DFT results

Compound, Symmetry, Theory, Result
AuPdV, #15, r²SCAN, mean Bader charge on vanadium atoms 1.17 e; mean Bader charge on palladium atoms -0.46 e; mean Bader charge on gold atoms -0.70 e
C₁₂H₁₄N₂O₃, #2, r2SCAN+rVV10 shifted to the HSE06 gap, computed optical absorption onset relative to Eg 0.03 eV; photon energy hν at the 10 per micron onset of direct absorption 2.77 eV; direct optical absorption coefficient α at λ = 589 nm 0.00 per μm; ideal solar cell efficiency for a 0.5 μm thick absorber with direct absorption only 7.5 %